DFT results

Task: estimate the r²SCAN result for AgLa₃GeS₇ in P6₃, hexagonal (at 300 K).
Answer: median free path (heat carriers) 27 nm, median speed (heat carriers) 2.3 km/s and median lifetime (heat carriers) 14 ps

Q: What does r2SCAN+rVV10 give for ordered GeSe₀.₅S₀.₅ in R3m, rhombohedral?
A: The percent change of axes for 1 percent of volume (a) is -0.07 and the percent change of axes for 1 percent of volume (c) is 1.14.

Q: What does r²SCAN give for InAuCa in Pnma, orthorhombic?
A: The rms displacement at 298 K (In, a) is 0.112 Å, the rms displacement at 298 K (In, b) is 0.100 Å and the rms displacement at 298 K (In, c) is 0.098 Å.

Task: estimate the r2SCAN+rVV10 result for Mn₂MgO₈ in P3̄m1, trigonal.
Answer: volume 13 Å³ per atom

Task: estimate the r²SCAN result for Y₂PSe in R3̄m, rhombohedral.
Answer: electron phonon coupling lambda 0.28, three lowest branches share of lambda 23 %, superconducting temperature 0.00 K, superconducting temperature anisotropic 0.00 K, Sommerfeld coefficient with phonon enhancement 4.1 mJ/(K² mol of formula units) and states of both spins at Fermi level 0.34 per eV per atom

Q: What does r²SCAN give for Lu₂O₂S in P3̄m1, trigonal?
A: The energy of formation is -3.5 eV per atom.

Task: estimate the HSE result for Cr₅Ba₅O₁₄ in C2/m, monoclinic.
Answer: electronic permittivity 4.33, refractive index 2.08, birefringence 0.146, reflectance below the gap 0.123 and electronic polarisability 42.8 Å³ per formula unit

Q: What does r²SCAN give for SrN in C2/m, monoclinic (remark: without LO-TO splitting)?
A: The top optical phonon is 1484 cm⁻¹.

Task: estimate the r²SCAN result for ZnY₂S₄ in Pnma, orthorhombic.
Answer: mean on site force constant (Y) 129 N/m, mean on site force constant (Zn) 105 N/m and mean on site force constant (S) 115 N/m

Task: estimate the r2SCAN+rVV10 result for hexagonal GeSb₂Te₄.
Answer: rms displacement along one axis at 0 K (Ge) 0.054 Å, rms displacement along one axis at 0 K (Sb) 0.044 Å and rms displacement along one axis at 0 K (Te) 0.040 Å

Q: What does HSE06 + SOC give for electrons in C6H12Li2O12S2 in P-1 (remark: The electrons are so heavy that they may hop rather than move in bands, which the calculation assumes)?
A: The Seebeck coefficient at 300 K (doping 1e+18 per cm³) is -721 μV/K, the Seebeck coefficient at 300 K (doping 1e+19 per cm³) is -523 μV/K, the Seebeck coefficient at 300 K (doping 1e+20 per cm³) is -325 μV/K and the Seebeck coefficient at 300 K (doping 1e+21 per cm³) is -125 μV/K.

Task: estimate the r²SCAN result for ordered In₀.₅Al₀.₅As in R3m, rhombohedral.
Answer: powder d 47.6 pm/V, largest d with pump and harmonic polarised alike 83.7 pm/V and Miller ratio 0.070 pm/V